Simulation summary

Compound  Symmetry  Method  Remark  Zr₃SnO₈–Hf₃SnO₈ mixing energy (P4̄3m endmembers as reference) [meV atom⁻¹]
HfZr₂SnO₈  No. 111  SCAN  doubtful: it includes the strain energy of another functional's geometry  0.601